amorphous In-Ga-Zn oxide (In:Ga:Zn = 2:3:1), 12 Zn atoms, defect-free, quenched sample 7 by DFT (r2SCAN) (remark: not checked against measurements; a learned potential made the glass) => standard deviation of per-atom Zn 1s binding-energy shifts in the initial-state approximation 0.18 eV, most negative Zn 1s core-level binding-energy shift from the average (initial-state approximation) -0.31 eV, ΔBE_max(Zn 1s) (initial-state approximation, referenced to the site average) 0.21 eV